Simulation summary

LAK on r²SCAN geometries run on InGaZnO4 (R3m) containing 1.4×10²¹ cm⁻³ of Ta_Ga defects (11.1% of Ga sites), non-SOC calculation, crystal with distinct Ga and Zn layers, ordered array of charge-neutral dopants, local symmetry C_s, undoped lattice constants from r2SCAN (remark: the same calculation in HSE06 missed its lab check; another form is close in energy, and other methods may prefer it) finished: rise of the absorption edge (undoped host with as many electrons in rigid bands) = 1.854 eV, optical effective mass (undoped host with as many electrons in rigid bands) = 0.627 m_e, unscreened plasma energy (undoped host with as many electrons in rigid bands) = 2.45 eV
DFT (r2SCAN) run on cubic Sc2O3 in Ia-3, interstitial Mn (remark: this charge state isn't settled) finished: distance from the Mn atom to its nearest neighbour, O (charge +4) = 1.91 Å, distance from the Mn atom to its nearest neighbour, O (charge +3) = 1.93 Å, distance from the Mn atom to its nearest neighbour, O (charge +1) = 2.09 Å, distance from the Mn atom to its nearest neighbour, O (charge 0) = 2.19 Å
RPBE//r²SCAN+rVV10 run on otherwise unpassivated GaN(10-10) surface, reaction SiH4(g) + NH2* → NH(SiH3)* + H2(g) (exchange with a surface group; the molecule's Si atom gives one of its own H atoms to the leaving group, and takes the surface's) at a surface Ga atom, neighbouring N capped by H, 1.32 nm² simulation cell (remark: not checked against measurements; a higher saddle may lie on the way; the reference surface relaxed to a lower form; the saddle covers only a later part of the step; the surface rearranged as it relaxed) finished: activation barrier (from the start of the path) = 2.36 eV, transition-state energy (relative to the separated reactants) = 1.07 eV
G0W0@r²SCAN + r²SCAN relaxation energies run on Si2CN4 in Aea2, interstitial Pd (remark: a lower state may be missing; less sure for a partly filled d or f shell; an unsure finite-size correction; the host's gap may be too narrow; not converged with the cell's size; not checked against measurements) finished: transition level above valence band (+2/+1) = 1.39 eV
r²SCAN+rVV10 run on a single Bi adatom on graphene (remark: this method missed its lab check on metal adatoms) finished: adsorption energy from the free atom (negative if bound) = -0.181 eV
HSE06-D3(BJ)//r²SCAN+rVV10 run on fluorinated rutile SnO2(110), with 9.3 F per nm², ligand transfer F* + AlCl2(CH3) → Cl* + AlFCl(CH3), which hands Cl to a top Sn atom (originally bonded to 5 O and 1 F), 1.29 nm² cell (remark: not checked against measurements; sensitive to the slab's thickness) finished: adsorption energy before reaction (negative if bound) = -1.37 eV, reaction energy (from the separated reactants to the adsorbed products, before desorption) = -1.71 eV, reaction energy (from the separated reactants to the separated products, in the surface's lowest form found) = -0.55 eV
DFT (r2SCAN) run on amorphous In-Ga oxide (In:Ga = 3:1), In atom (bonded to 5 O and 1 H; to 6 O without the defect; 2.30 Å from the defect) at an O vacancy holding one H (charge -1; as H on metal; the missing O was bonded to 2 In and 2 Ga; nearest metals Ga at 1.8 Å, In at 2.3 Å, In at 2.6 Å, Ga at 3.4 Å and Ga at 3.5 Å) (remark: not checked against measurements; a learned potential made the glass; the structure isn't a minimum in HSE06; it may ionize in a larger cell; metals trap two of the electrons, and in HSE06 such forms are almost never as stable as charge +1; includes a lasting rearrangement of the glass; without the cell's charged background, about 0.2 eV higher per unit of positive charge; with the core hole its sign may differ) finished: initial-state In 1s binding-energy shift (relative to its element's mean in the defect-free film) = 0.04 eV, initial-state In 1s binding-energy shift (relative to the same atom without the defect) = 0.27 eV
LAK on r²SCAN geometries run on amorphous gallium zinc oxide with an atomic Ga:Zn ratio of 2:1, O atom (bonded to 3 Ga at 1.82 to 1.96 Å), defect-free quenched configuration #3 (remark: such values missed their lab check; a learned potential made the glass) finished: quadrupole coupling C_Q of ¹⁷O = 3.21 MHz
r²SCAN+rVV10 run on hexagonal wurtzite ZnO(0001) surface hydroxylated with 5.6 bridge-bonded OH per nm², reaction OH* + H2S → SH* + H2O (surface group's replacement), 1.08 nm² slab cell (remark: the polar slab has an unscreened field; the saddle covers only a later part of the step) finished: Bader charge of the reacting S atom at the transition state = -0.51 e
RPBE run on germanium at the sigma-3 (110) CSL twist boundary of body-centred cubic Mo, one solute per 0.84 nm² of boundary area (remark: only its sign in r2SCAN was checked against measurements) finished: Rice-Wang change in the work of separation per solute atom (negative if embrittling) (solute at its most stable site on either fracture surface) = -1.38 eV
ωB97M-V/SMD//B3LYP-D4 with no outer waters run on aqueous species Cu(C3H4N2)3(H2O)2²⁺, square pyramidal, doublet, ligand bound by 3 ring N, protonated at ring N ×3; ligand, in any protonation state: imidazole finished: lowest Wiberg bond order from Cu to the ligand's ring N = 0.24, highest Wiberg bond order from Cu to the ligand's ring N = 0.26, lowest Wiberg bond order from Cu to water = 0.05, highest Wiberg bond order from Cu to water = 0.14
r²SCAN on HSE06 geometries run on α-Al2O3 in R-3c, #167, complex formed by a vacant oxygen site and hafnium substituting for aluminum, charge 0, spin 1/2, about C1 symmetry, nucleus: O with 3 Al at 1.83 to 1.96 Å and 1 Hf at 2.14 Å, 2.14 Å from the atom with the most spin (remark: in a test radical the isotropic part was over 25% off the all-electron value) finished: isotropic ¹⁷O hyperfine coupling a = -18.6 MHz, axial ¹⁷O hyperfine coupling b (A∥ = a + 2b) = -6.22 MHz
RPBE + harmonic transition-state theory on rescaled rev-vdW-DF2 geometries and vibrations run on inward transport of atomic nitrogen at the ZrSi2 (021) facet terminated by silicon, axes c < a < b, the most weakly bound atom of an adsorbed layer of 4.9 N atoms/nm² (3 per cell), with the others left on the surface, from its most stable site up to 2.58 Å deep to that 2.58 to 5.16 Å deep (remark: not checked against measurements; a lower route may have been missed) finished: log10 of the rate constant in s⁻¹ (200 °C) = -11.7, log10 of the rate constant in s⁻¹ (300 °C) = -7.4, log10 of the rate constant in s⁻¹ (400 °C) = -4.3
DFT (r2SCAN) run on Ru in P63/mmc, #194, free-standing (11-20) nanofilm (thickness 0.68 nm), 5-atomic-layer slab, ordered H adsorption on the top side at a coverage of 5 × 10¹⁴ atoms/cm² (remark: not checked against measurements; magnetic here, unlike the bulk, perhaps spuriously) finished: adsorption energy per H atom (against ½ H2, negative if bound, without zero-point energy) = -0.55 eV
ωB97M-V//ωB97X-D3(BJ) run on gas-phase dissociative electron attachment e⁻ + Co(MeCp)(C4H6) → Co(C4H6)⁻ + MeCp, ligand: butadiene (remark: not checked against measurements; the double hybrid and the other functionals disagree; a ground state's spin is unsure; spin-contaminated) finished: thermochemical threshold energy at 0 K = 3.27 eV
PBEsol on HSE06 geometries run on wurtzite AlN, complex formed by germanium substituting for aluminum and germanium substituting for aluminum, charge +1, spin 1/2, about Cs symmetry, nucleus: N with 2 Ge at 1.82 to 2.20 Å and 2 Al at 1.87 Å, 2.2 Å from the atom with the most spin (remark: this charge is never the stable one) finished: isotropic ¹⁴N hyperfine coupling a = 102 MHz, axial ¹⁴N hyperfine coupling b (A∥ = a + 2b) = 8.24 MHz, quadrupole coupling eQVzz/h of ¹⁴N = 1.48 MHz, net spin on the atom (in its Voronoi cell) = 0.199 electrons